Calculated properties

crystal; space group; case; functional; remark; E_f [eV atom⁻¹]
trigonal Al2NP; P3m1, #156; -; DFT-r2SCAN; doubtful: it includes the strain energy of another functional's geometry; -0.84
hexagonal ScGaO3; P63/mmc, #194; -; DFT (LDA); -; -3.10
orthorhombic Y2InN3; Immm, #71; -; DFT (LDA); doubtful: it includes the strain energy of another functional's geometry; -1.37
trigonal FeHgSb2; P-3m1, #164; -; PET-OMat-S (machine-learned potential); -; 0.15
Zr2NiPtGe2; P-4m2; 4 + 4 superlattice; PET-OMat-S (machine-learned potential); -; -0.87
half-Heusler TiNiSn; F-43m; -; PET-OMat-S (machine-learned potential); -; -0.54
monoclinic MgFeS2O8; C2/m, #12; superlattice with 1/1 periodicity; TPSS; doubtful: it includes the strain energy of another functional's geometry; -1.56
tetragonal MnCrRhCo; P4/mmm, #123; superlattice with 2/2 periodicity; DFT-PBEsol; -; 0.11
monoclinic Au3CuSb4; P2/m, #10; -; r2SCAN+rVV10; doubtful: it includes the strain energy of another functional's geometry; 0.02
tetragonal KAlF4; I-4m2, #119; -; AM05; doubtful: it includes the strain energy of another functional's geometry; -3.21
trigonal Tl2Al2SSe3; P3m1, #156; -; r2SCAN+D4; doubtful: it includes the strain energy of another functional's geometry; -0.54
monoclinic CaCdCl4; C2/m, #12; -; revPBE+D3(BJ); doubtful: it includes the strain energy of another functional's geometry; -1.87
Sc2AlInN4; Pmma; 2 + 2 superlattice; SevenNet-0+D3(BJ) (machine-learned potential); -; -1.28
orthorhombic TaNb3C4; Pmm2, #25; -; DFT-PBE; -; -0.53
trigonal MgCdZn2S4; P3m1, #156; superlattice with 1/1 periodicity; MACE-MPA-0 (machine-learned potential); -; -0.90
BaSrO4; C2/m; 2 + 2 superlattice; DFT-PBEsol; -; -1.92
orthorhombic Sc2InN3; Immm, #71; -; DFT-PBEsol; -; -1.30
orthorhombic YTaSiGe; Pmc21, #26; superlattice with 1/1 periodicity; DFT-PBE; doubtful: it includes the strain energy of another functional's geometry; -0.46
orthorhombic SnPbCSi; Pmm2, #25; superlattice with 3/3 periodicity; PET-OMAD-S (machine-learned potential); -; 0.87
trigonal Ag3Au3InSn; P3m1, #156; superlattice with 2/2 periodicity; DFT-PBEsol; -; -0.09
cubic RbSnBr3; Pm-3m, #221; -; DFT-r2SCAN; doubtful: it includes the strain energy of another functional's geometry; -1.41
CdMg3Se2S2; Pm; 2 + 2 superlattice; PBE+D3(BJ); doubtful: it includes the strain energy of another functional's geometry; -1.18
trigonal Sn2S2SeTe; P3m1, #156; -; PBE+D3(BJ); -; -0.33
orthorhombic ZrSnSe2S2; Cmmm, #65; superlattice with 3/3 periodicity; DFT-PBE; doubtful: it includes the strain energy of another functional's geometry; -0.73